Calculations on an O atom (bonded to 3 Ga; 3.26 Å from the defect) at interstitial H (charge -1; as a hydroxyl; nearest metals Ga at 2.4 Å, Ga at 2.5 Å, Ga at 2.9 Å, In at 3.1 Å and Ga at 3.3 Å) in amorphous indium gallium zinc oxide with an atomic ratio of In:Ga:Zn = 1:4:1 with HSE06 on r2SCAN geometries (remark: such values missed their lab check; a learned potential made the glass; metals trap two of the electrons, and in HSE06 such forms are almost never as stable as charge +1) yield a ¹⁷O quadrupole coupling C_Q (eQV_zz/h) of 5.03 MHz.
Calculations on an O atom (bonded to 2 In, 1 Ga and 1 Zn; 3.04 Å from the defect) at an O vacancy holding one H (charge -1; as H on metal; the missing O was bonded to 1 In and 3 Ga; nearest metals Ga at 2.0 Å, Ga at 2.2 Å, Ga at 2.5 Å, In at 2.5 Å and In at 2.9 Å) in amorphous-phase InGaZnO4 with HSE06 on r2SCAN geometries (remark: such values missed their lab check; a learned potential made the glass; metals trap two of the electrons, and in HSE06 such forms are almost never as stable as charge +1) yield a ¹⁷O quadrupole coupling C_Q (eQV_zz/h) of 3.75 MHz.
Calculations on an O atom (bonded to 1 In and 3 Zn at 1.90 to 2.17 Å) in indium zinc oxide (amorphous, 1 In per 1 Zn) (defect-free, quenched sample 2) with r2SCAN with semicore states (remark: such values missed their lab check; a learned potential made the glass) yield a ¹⁷O quadrupole coupling C_Q (eQV_zz/h) of 4.30 MHz.
With HSE06 on r2SCAN geometries, we obtain for an O atom (bonded to 3 Ga; 2.45 Å from the defect) at interstitial H (charge +1; as a hydroxyl; nearest metals Ga at 2.4 Å, Ga at 2.7 Å, In at 2.7 Å, Zn at 2.8 Å and Ga at 2.9 Å) in amorphous indium gallium zinc oxide with an atomic ratio of In:Ga:Zn = 2:3:1 (remark: such values missed their lab check; a learned potential made the glass) a ¹⁷O quadrupole coupling C_Q (eQV_zz/h) of 5.49 MHz.